Simulation summary

crystal, symmetry, case, method, remark, result
NiAl, Pm-3m, "unsupported (100) film with a thickness of 0.72 nm, made, 5 atomic layers, both faces Al-terminated, with 6.1 N atoms/nm² adsorbed in an ordered layer on the top face, 300 K, current along [011]", PBEsol on rescaled r²SCAN geometries, not checked against measurements, ballistic conductance per width 7.70 G₀/nm; ballistic conductance per cross-sectional area 0.834 ×10¹⁵ S/m²; ratio to the bulk's ballistic conductance per area 0.809; ratio to the bulk's conductivity (at the same constant relaxation time) 0.689
MoP, P-6m2, "free-standing 1.12 nm thick (10-10) film, 8 atomic layers, unlike faces with the top one P-terminated, with 9.7 H atoms/nm² adsorbed in an ordered layer on the top face, 300 K, current along [0001]", PBEsol + non-self-consistent spin-orbit coupling on rescaled r²SCAN geometries, not checked against measurements, ballistic conductance per width (Fermi level shifted by -0.2 eV) 9.44 G₀/nm; ballistic conductance per width (Fermi level shifted by -0.1 eV) 7.76 G₀/nm; ballistic conductance per width (Fermi level shifted by +0.1 eV) 7.10 G₀/nm; ballistic conductance per width (Fermi level shifted by +0.2 eV) 7.87 G₀/nm
Ir, Fm-3m, "unsupported (110) film with a thickness of 0.68 nm, made, 5 atomic layers, with 9.5 F atoms/nm² adsorbed in an ordered layer on the top face, 300 K, current along [1-10]", r²SCAN, "not checked against measurements; magnetic here, unlike the bulk, perhaps spuriously; functionals differ widely on its moments", ballistic conductance per width 10.9 G₀/nm; ballistic conductance per cross-sectional area 1.24 ×10¹⁵ S/m²; ratio to the bulk's ballistic conductance per area 0.620; ratio to the bulk's conductivity (at the same constant relaxation time) 0.444; share of the ballistic conductance in the majority spin channel 51 %; ratio to the clean film's ballistic conductance (along the same crystal direction) 0.848
TiSi2, Fddd, "unsupported (001) film with a thickness of 1.7 nm, made, with a the shortest axis and c the longest, 8 atomic layers, with 5.1 F atoms/nm² adsorbed in an ordered layer on the top face, 300 K, current along [100]", RPBE on rescaled r²SCAN geometries, not checked against measurements, ballistic conductance per width 10.1 G₀/nm; ballistic conductance per cross-sectional area 0.454 ×10¹⁵ S/m²; ratio to the bulk's ballistic conductance per area 0.687; ratio to the bulk's conductivity (at the same constant relaxation time) 0.504; ratio to the clean film's ballistic conductance (along the same crystal direction) 0.853